Computed values

Q: What does r2SCAN+U give for AcNiF6 (C2/m)?
A: The closest Ni–F contact distance is 1.78 angstrom and the closest Ac–F contact distance is 2.61 angstrom.

Task: estimate the r2SCAN+rVV10 result for Na$_2$TaNbTe$_4$ (No. 187).
Answer: closest Ta–Te contact distance 2.80 angstrom, closest Nb–Te contact distance 2.81 angstrom and closest Na–Te contact distance 3.14 angstrom